Computed values

| Compound | Symmetry | Theory | Magnetisation μ0M [T] | Spin polarization P at the Fermi energy [%] |
|---|---|---|---|---|
| orthorhombic Y6Co2Ru | Immm | r2SCAN meta-GGA | 0.031 | -4 |
| TiHg2Cd | P4/mmm | r2SCAN meta-GGA | 0.22 | -15 |
| orthorhombic Ca6ZnAl2 | Immm | r2SCAN meta-GGA | 0.005 | 33 |
| La2Rh4GaSb3 | P-4m2 | r2SCAN meta-GGA | 0.039 | 21 |